Computed values

[DFT (PBE)] RuLu₂ (I4/mcm, #140), no spin: density = 10.96 g/cm³, cohesive energy = 5.42 eV/atom, states at Fermi level = 0.54 per eV per atom
[r2SCAN+rVV10] AuCoO₂ (R3̄m, #166): density = 11.03 g/cm³, energy above competing phases = -67 meV/atom, cohesive energy = 4.59 eV/atom
[r2SCAN+rVV10] Sc₅Li₄Po₆Te₄ (P3̄m1, #164): density = 6.40 g/cm³, energy above competing phases = 18 meV/atom, cohesive energy = 3.93 eV/atom, states at Fermi level = 0.15 per eV per atom
[r2SCAN meta-GGA] FeSr₂H₆ (Fm3̄m, #225): density = 3.88 g/cm³, energy above competing phases = -140 meV/atom, cohesive energy = 3.05 eV/atom